DFT results

At the HSE06 level, As substituting for Nb in Nb3Te (Pm-3n) (4.17% As) shows an electronic density of states near the Fermi level (within about 0.4 eV) of 0.413 states/eV per atom.
According to HSE06, the point defect Sn_Ir in trigonal IrGe4 (P3121) (1/6 substitution) has an electronic density of states near the Fermi level (within about 0.4 eV) of 0.247 states/eV per atom.
At the r²SCAN+rVV10 level, monoclinic AuFeSb4 (P21/c) shows an electronic density of states near the Fermi level (within about 0.4 eV) of 0.520 states/eV per atom.
According to r²SCAN, the point defect Zr_W in MoPt2-type Pt2W (1/9 substitution) has an electronic density of states near the Fermi level (within about 0.4 eV) of 0.474 states/eV per atom.
At the HISS level, the point defect Au_Ag (next to 8 Ag and 4 Cu) in tetragonal CuAg4 (I4/mmm) (1/20 substitution) shows an electronic density of states near the Fermi level (within about 0.4 eV) of 0.218 states/eV per atom.
At the r²SCAN level, orthorhombic GaAl3Fe6Re6 (Fmm2) shows an electronic density of states near the Fermi level (within about 0.4 eV) of 0.682 states/eV per atom, a spin polarisation in the vicinity of the Fermi level of -10.48 % and a maximum site-projected spin moment of 2.844 μ_B.
According to HSE06, the point defect Al_Fe in orthorhombic Ni5Pd2Fe (Pbam) (1/4 substitution) has an electronic density of states near the Fermi level (within about 0.4 eV) of 0.287 states/eV per atom, a spin polarisation in the vicinity of the Fermi level of -34.47 %, a net spin magnetic moment per cell of 29.99 μ_B and a maximum site-projected spin moment of 3.626 μ_B.
At the optPBE-vdW level, the neutral point defect V_Zn in tetragonal In2ZnZr3 (P4/mmm) (simulation box of 24 atoms) shows an electronic density of states near the Fermi level (within about 0.4 eV) of 0.789 states/eV per atom.
According to HISS, orthorhombic Cu2BaO3 (Cmmm) has an electronic density of states near the Fermi level (within about 0.4 eV) of 0.231 states/eV per atom.
At the vdW-DF3-opt1 level, the point defect La_Ta (6-fold site) in AlTa4C3 MAX phase (with 12.5% lanthanum) shows an electronic density of states near the Fermi level (within about 0.4 eV) of 0.282 states/eV per atom.
According to r²SCAN, C substituting for N (next to 4 Hf and 2 Zr) in Hf3ZrN2 (C2/m) (1 in 12) has an electronic density of states near the Fermi level (within about 0.4 eV) of 0.632 states/eV per atom.
At the HSE06 level, a neutral Pt-on-Sn antisite in NbPt6Sn (P4/mmm) (32-atom cell) shows an electronic density of states near the Fermi level (within about 0.4 eV) of 0.325 states/eV per atom.
At the WC level, Nb6InGa (Pm-3) shows an electronic density of states near the Fermi level (within about 0.4 eV) of 1.292 states/eV per atom and an energy of mixing ΔE_mix (reference states: Nb3In and Nb3Ga, both in space group Pm-3n) of 8.618 meV/atom.
At the r²SCAN level, the neutral point defect Sc_Zn in orthorhombic VZnScO4 (Imma) (simulation box of 28 atoms) shows an electronic density of states near the Fermi level (within about 0.4 eV) of 0.207 states/eV per atom, a spin polarisation in the vicinity of the Fermi level of 100 %, a net spin magnetic moment per cell of 9 μ_B and a maximum site-projected spin moment of 1.799 μ_B.
According to r²SCAN+D3(BJ), the point defect F_O in rhombohedral lanthanum titanium trioxide (R-3c) (1/18 substitution) has an electronic density of states near the Fermi level (within about 0.4 eV) of 0.553 states/eV per atom.
At the r²SCAN+SOC level, Pd substituting for Ir in B2 IrAl (Pm-3m) (1 in 16) shows an electronic density of states near the Fermi level (within about 0.4 eV) of 0.314 states/eV per atom.